{"formula": "wurtzite zinc(II) oxide", "sg": "P63mc", "case": "Cu–vacancy defect pair (Cu_Zn–v_O), in its lowest form at each charge", "xc": "HSE06 hybrid DFT", "remark": "it may have changed its form; not checked against measurements", "change in defect formation energy at -2% biaxial strain in the (001) plane for charge state +1, with the Fermi level at the VBM [meV]": 173}
{"formula": "HfO2", "sg": "Pca21", "case": "Al on Hf's site, in its lowest form at each charge", "xc": "HSE06 hybrid DFT", "remark": "it may have changed its form; not checked against measurements", "change in defect formation energy at -2% biaxial strain in the (001) plane for charge state -1, with the Fermi level at the VBM [meV]": -206}
{"formula": "IGZO", "sg": "P2/m", "case": "N–vacancy defect pair (N_O–v_In), with its cations ordered, in its lowest form at each charge", "xc": "HSE06 hybrid DFT", "remark": "the supercell may bias an open shell's anisotropy; it may have changed its form; a charge isn't stable at this strain; not checked against measurements", "change in defect formation energy at -2% biaxial strain in the (001) plane for charge state +1, with the Fermi level at the VBM [meV]": -418}
{"formula": "beta-Ga2O3", "sg": "C2/m", "case": "C on O's site next to interstitial H, in its lowest form at each charge", "xc": "HSE06 hybrid DFT", "remark": "a charge isn't stable at this strain; not checked against measurements", "change in defect formation energy at -2% biaxial strain in the (001) plane for charge state +1, with the Fermi level at the VBM [meV]": 573}
{"formula": "HZO", "sg": "Pc", "case": "N interstitial defect, an ordered alloy, in its lowest form at each charge", "xc": "HSE06 hybrid DFT", "remark": "the same atoms are lower as another defect; it may have changed its form; not checked against measurements", "change in defect formation energy at -2% biaxial strain in the (001) plane for charge state -3, with the Fermi level at the VBM [meV]": -82}
{"formula": "alpha-Al2O3", "sg": "R-3c", "case": "Mg on Al's site, in its lowest form at each charge", "xc": "HSE06 hybrid DFT", "remark": "the supercell may bias an open shell's anisotropy; it may have changed its form; not checked against measurements", "change in defect formation energy at -2% biaxial strain in the (001) plane for charge state +1, with the Fermi level at the VBM [meV]": 362}
{"formula": "HfSiO4", "sg": "I41/amd", "case": "vacancy of O next to a vacancy of O, in its lowest form at each charge", "xc": "HSE06 hybrid DFT", "remark": "a charge isn't stable at this strain; not checked against measurements", "change in defect formation energy at -2% biaxial strain in the (001) plane for charge state +2, with the Fermi level at the VBM [meV]": 72}
{"formula": "rock-salt tantalum monocarbide", "case": "Mn on the Ta site", "xc": "DFT (PBEsol)", "remark": "it may have changed its form; not checked against measurements", "ΔEf at -2% biaxial strain in the (001) plane [meV]": -334, "ΔEf at +2% biaxial strain in the (001) plane [meV]": 150}